DFT results

- BeSnP<sub>2</sub> [I-42d]: r2SCAN shear modulus 55 GPa, Young's modulus 134 GPa
- InNb3O9 [Cc]: r2SCAN shear modulus 63 GPa, Young's modulus 161 GPa
- PdV<sub>2</sub>O<sub>6</sub> [C2/c]: r²SCAN+U+rVV10 shear modulus 21 GPa, Young's modulus 56 GPa
- Tl2Cu2Hf3Se8 [C2/m]: r2SCAN shear modulus 20 GPa, Young's modulus 51 GPa
- Cs<sub>2</sub>SCl<sub>6</sub> [Fm-3m]: r²SCAN+rVV10 shear modulus 9 GPa, Young's modulus 22 GPa
- MnPdO<sub>4</sub> [P2<sub>1</sub>/c]: r2SCAN shear modulus 117 GPa, Young's modulus 298 GPa
- VSbO<sub>4</sub> (vanadium antimonate) [I4<sub>1</sub>md]: r2SCAN shear modulus 111 GPa, Young's modulus 284 GPa
- CaPdBi [Pnma]: r2SCAN shear modulus 27 GPa, Young's modulus 70 GPa
- MgRh<sub>2</sub>S<sub>4</sub> [Fd-3m]: r2SCAN shear modulus 39 GPa, Young's modulus 103 GPa
- ScZn<sub>2</sub>Ge [P4/mmm]: r2SCAN shear modulus 63 GPa, Young's modulus 153 GPa
- ordered ZnTe<sub>0.75</sub>Se<sub>0.25</sub> [I-42m]: r²SCAN+rVV10 shear modulus 26 GPa, Young's modulus 68 GPa
- Mg<sub>7</sub>In<sub>8</sub>CrF<sub>40</sub> [P-1]: r2SCAN shear modulus 38 GPa, Young's modulus 99 GPa
- Ta<sub>12</sub>Al<sub>3</sub>C<sub>8</sub> [P6<sub>3</sub>/mcm]: r2SCAN shear modulus 157 GPa, Young's modulus 387 GPa
- CdGa<sub>2</sub>SnAs<sub>4</sub> [I-4]: r2SCAN shear modulus 35 GPa, Young's modulus 89 GPa
- Cs<sub>5</sub>P<sub>2</sub>I<sub>2</sub> [Cmce]: r²SCAN+rVV10 shear modulus 6 GPa, Young's modulus 16 GPa
- Ca<sub>10</sub>AlTi<sub>8</sub>TaSi<sub>10</sub>O<sub>50</sub> [P-1]: r²SCAN+U shear modulus 75 GPa, Young's modulus 189 GPa
- TmCrO<sub>3</sub> (thulium orthochromite) [Pnma]: r²SCAN+U+rVV10 shear modulus 112 GPa, Young's modulus 287 GPa
- WGa<sub>31</sub>Sb<sub>8</sub>As<sub>24</sub> [R3m]: r²SCAN+rVV10 shear modulus 39 GPa, Young's modulus 98 GPa
- CuPt-ordered Ga<sub>0.5</sub>Al<sub>0.5</sub>As: r²SCAN+rVV10 shear modulus 46 GPa, Young's modulus 115 GPa
- V3Cr4 [R3m]: PBEsol shear modulus 86 GPa, Young's modulus 230 GPa
- KPt<sub>2</sub>In<sub>3</sub> [C2/m]: r2SCAN shear modulus 22 GPa, Young's modulus 59 GPa
- Ti2ZnN [P63/mmc]: r2SCAN shear modulus 103 GPa, Young's modulus 253 GPa
- Mn<sub>2</sub>Rh [Cmcm]: r²SCAN+rVV10 shear modulus 85 GPa, Young's modulus 211 GPa
- rhombohedral barium hexafluorostannate [R-3]: r2SCAN shear modulus 26 GPa, Young's modulus 66 GPa